formula, space group, theory, lowest zone-center optical phonon frequency (negative if imaginary) [1/cm], "relative permittivity ε_r (electronic contribution, averaged over directions)", orientationally averaged refractive index in the long-wavelength limit, extraordinary minus ordinary refractive index
Au1 Br1 Rb2, R3̄m, PBEsol, 46.97, 3.191, 1.786, -0.037